Calculated properties

Zn at the Σ5 (310)[001] symmetric tilt grain boundary in bcc W, substituting for W 2.1 Å from the boundary plane, one solute atom per 0.79 nm² by r2SCAN (remark: this method missed its lab check) → E_seg relative to a substitutional site in bulk W (negative if bound) -0.26 eV